Simulation summary

PBEsol+DMFT at 600 K, paramagnetic gives colquiriite-type LiCaCrF6 (double counting: following, kelvin: 600) a DMFT long-time local moment along one axis in the paramagnetic state, maximum over sites of 2.9 μB and a maximum DMFT instantaneous local moment √⟨m_z²⟩ of 3.02 μB.

PBEsol+DMFT at 600 K, paramagnetic predicts that manganese selenite (space group R-3) (double counting: following, kelvin: 600) has a DMFT long-time local moment along one axis in the paramagnetic state, maximum over sites of 4.8 μB and a maximum DMFT instantaneous local moment √⟨m_z²⟩ of 4.85 μB.

PBEsol+DMFT at 600 K with a fixed double counting, paramagnetic gives Li2TiS2 (space group P-3m1) (double counting: fixed, kelvin: 600) a DMFT long-time local moment along one axis in the paramagnetic state, maximum over sites of 1.8 μB and a maximum DMFT instantaneous local moment √⟨m_z²⟩ of 2.09 μB.

PBEsol+DMFT at 600 K, paramagnetic gives iron(II) molybdate (space group Cmmm) (double counting: following, kelvin: 600) a DMFT long-time local moment along one axis in the paramagnetic state, maximum over sites of 4.6 μB and a maximum DMFT instantaneous local moment √⟨m_z²⟩ of 4.68 μB.

PBEsol+DMFT at 600 K with a fixed double counting, paramagnetic gives Fe2O(PO4) (space group C2/c) (double counting: fixed, kelvin: 600) a DMFT long-time local moment along one axis in the paramagnetic state, maximum over sites of 4.1 μB and a maximum DMFT instantaneous local moment √⟨m_z²⟩ of 4.13 μB.

PBEsol+DMFT at 600 K, paramagnetic gives Cs1 Cu1 F4 (space group P4/mmm) (double counting: following, kelvin: 600) a DMFT long-time local moment along one axis in the paramagnetic state, maximum over sites of 1.8 μB.

PBEsol+DMFT at 600 K, paramagnetic gives Cl6 Mn1 Nb1 (space group R3) (double counting: following, kelvin: 600) a DMFT long-time local moment along one axis in the paramagnetic state, maximum over sites of 4.9 μB and a maximum DMFT instantaneous local moment √⟨m_z²⟩ of 4.87 μB.

PBEsol+DMFT at 600 K with U = 7.2 eV and no U on the anions, paramagnetic predicts that iron(II,III) oxide (space group I4_1/amd) (u: 7.2, double counting: following, kelvin: 600) has a DMFT long-time local moment along one axis in the paramagnetic state, maximum over sites of 4.7 μB and a maximum DMFT instantaneous local moment √⟨m_z²⟩ of 4.70 μB.

PBEsol+DMFT at 600 K, paramagnetic predicts that MnNbO3 (space group Im-3) (double counting: following, kelvin: 600) has a DMFT long-time local moment along one axis in the paramagnetic state, maximum over sites of 4.9 μB and a maximum DMFT instantaneous local moment √⟨m_z²⟩ of 4.94 μB.

PBEsol+DMFT at 600 K, paramagnetic predicts that Al1 Na3 Ni2 O6 (space group C2/m) (double counting: following, kelvin: 600) has a DMFT long-time local moment along one axis in the paramagnetic state, maximum over sites of 1.0 μB and a maximum DMFT instantaneous local moment √⟨m_z²⟩ of 1.35 μB.

PBEsol+DMFT at 600 K, paramagnetic gives MnZnSn2As4 (space group I-4) (double counting: following, kelvin: 600) a DMFT long-time local moment along one axis in the paramagnetic state, maximum over sites of 4.7 μB and a maximum DMFT instantaneous local moment √⟨m_z²⟩ of 4.70 μB.

PBEsol+DMFT at 600 K, paramagnetic gives monoclinic sodium nickel oxide (double counting: following, kelvin: 600) a DMFT long-time local moment along one axis in the paramagnetic state, maximum over sites of 1.0 μB and a maximum DMFT instantaneous local moment √⟨m_z²⟩ of 1.35 μB.

PBEsol+DMFT at 600 K, paramagnetic predicts that B2 Co1 O6 Si1 (space group R-3) (double counting: following, kelvin: 600) has a DMFT long-time local moment along one axis in the paramagnetic state, maximum over sites of 2.9 μB and a maximum DMFT instantaneous local moment √⟨m_z²⟩ of 2.91 μB.

PBEsol+DMFT at 600 K with U = 12 eV, paramagnetic predicts that infinite-layer CaCuO2 (u: 12.0, double counting: following, kelvin: 600) has a DMFT long-time local moment along one axis in the paramagnetic state, maximum over sites of 0.8 μB and a maximum DMFT instantaneous local moment √⟨m_z²⟩ of 0.94 μB.

PBEsol+DMFT at 600 K, paramagnetic gives Cr1 F6 Rb3 (space group Fm-3m) (double counting: following, kelvin: 600) a DMFT long-time local moment along one axis in the paramagnetic state, maximum over sites of 2.9 μB and a maximum DMFT instantaneous local moment √⟨m_z²⟩ of 3.00 μB.

PBEsol+DMFT at 600 K with U = 8.8 eV, paramagnetic gives lithium nickel oxide (space group P2_1/c) (u: 8.8, double counting: following, kelvin: 600) a DMFT long-time local moment along one axis in the paramagnetic state, maximum over sites of 1.0 μB and a maximum DMFT instantaneous local moment √⟨m_z²⟩ of 1.35 μB.

PBEsol+DMFT at 600 K with U = 5.8 eV, paramagnetic gives Br5 Mn1 Ti1 (space group C2/m) (u: 5.8, double counting: following, kelvin: 600) a DMFT long-time local moment along one axis in the paramagnetic state, maximum over sites of 4.8 μB and a maximum DMFT instantaneous local moment √⟨m_z²⟩ of 4.86 μB.

PBEsol+DMFT at 600 K with a fixed double counting, paramagnetic predicts that Ni1 Te3 Th1 (space group Cmcm) (double counting: fixed, kelvin: 600) has a DMFT long-time local moment along one axis in the paramagnetic state, maximum over sites of 0.3 μB and a maximum DMFT instantaneous local moment √⟨m_z²⟩ of 1.02 μB.

PBEsol+DMFT at 600 K, paramagnetic predicts that LiMnRuBr6 (space group C2) has a DMFT long-time local moment along one axis in the paramagnetic state, maximum over sites of 4.8 μB.

PBEsol+DMFT at 600 K, paramagnetic predicts that Cs2MnAt4 (space group I-42m) (double counting: following, kelvin: 600) has a DMFT long-time local moment along one axis in the paramagnetic state, maximum over sites of 4.8 μB and a maximum DMFT instantaneous local moment √⟨m_z²⟩ of 4.84 μB.

PBEsol+DMFT at 600 K, paramagnetic predicts that Cr1 F4 Sr1 (space group I4/mcm) (double counting: following, kelvin: 600) has a DMFT long-time local moment along one axis in the paramagnetic state, maximum over sites of 3.9 μB and a maximum DMFT instantaneous local moment √⟨m_z²⟩ of 3.95 μB.

PBEsol+DMFT at 600 K with a fixed double counting, paramagnetic gives Fe1 Mn1 Rb1 S3 (space group C222_1) (double counting: fixed, kelvin: 600) a DMFT long-time local moment along one axis in the paramagnetic state, maximum over sites of 3.4 μB and a maximum DMFT instantaneous local moment √⟨m_z²⟩ of 3.66 μB.

PBEsol+DMFT at 600 K, paramagnetic predicts that Cl8 Li6 Ni1 (space group Fm-3m) (double counting: following, kelvin: 600) has a DMFT long-time local moment along one axis in the paramagnetic state, maximum over sites of 1.9 μB.

PBEsol+DMFT at 600 K with no U on the anions, paramagnetic gives CaCo2SbO6 (space group R3) (double counting: following, kelvin: 600) a DMFT long-time local moment along one axis in the paramagnetic state, maximum over sites of 4.8 μB and a maximum DMFT instantaneous local moment √⟨m_z²⟩ of 4.83 μB.